Simulation summary

Formula & Space group & Theory & Compression modulus [GPa] \\
\hline
Sr8Ru15As16 & P-4m2 & r2SCAN & 80 \\